DFT results

m-HfO$_2$, point defect B$_\text{i}$, spin-polarized, total moment 0 μB at charge state +3 and 1 μB at charge state +2, not the lowest-energy structure but a metastable one at charge state +3; HISS (remark: one charge is never the lowest (negative U); such values missed their lab check); relaxation energy (charge +3, from the geometry of charge +2): 2.27 eV; Huang Rhys factor (charge +3, from the geometry of charge +2): 56; effective phonon energy (charge +3, along the +3/+2 configuration coordinate): 37 meV; effective phonon energy (charge +2, along the +3/+2 configuration coordinate): 46 meV
beta-Si3N4 [P63/m], Rh on Si's site, net spin 0 μB at charge -3 and 1 μB at charge -4; HSE06 (remark: one charge is never the lowest (negative U); the spin is unsure; an unsure charge correction; such values missed their lab check); relaxation energy (charge -3, from the geometry of charge -4): 1.10 eV; Huang Rhys factor (charge -3, from the geometry of charge -4): 29; effective phonon energy (charge -3, along the -3/-4 configuration coordinate): 33 meV; relaxation energy (charge -4, from the geometry of charge -3): 0.93 eV; Huang Rhys factor (charge -4, from the geometry of charge -3): 28; effective phonon energy (charge -4, along the -3/-4 configuration coordinate): 27 meV
Si-I, H$_\text{i}$-Sn$_\text{Si}$ associate, spin-polarized, total moment 0 μB at charge state +1 and 1 μB at charge state 0, not the lowest-energy structure but a metastable one at charge state 0; DD-r²SCAN (remark: one charge is never the lowest (negative U); such values missed their lab check); relaxation energy (charge +1, from the geometry of charge 0): 0.06 eV; Huang Rhys factor (charge +1, from the geometry of charge 0): 5.3; effective phonon energy (charge +1, along the +1/0 configuration coordinate): 12 meV; relaxation energy (charge 0, from the geometry of charge +1): 0.05 eV; Huang Rhys factor (charge 0, from the geometry of charge +1): 3.8; effective phonon energy (charge 0, along the +1/0 configuration coordinate): 14 meV
wurtzite GaN, point defect F$_\text{i}$, total magnetic moment 1 μB for q = 0 and 0 μB for q = -1; HSE06 (remark: one charge is never the lowest (negative U); from an extrapolated curve; such values missed their lab check); relaxation energy (charge 0, from the geometry of charge -1): 1.36 eV; Huang Rhys factor (charge 0, from the geometry of charge -1): 63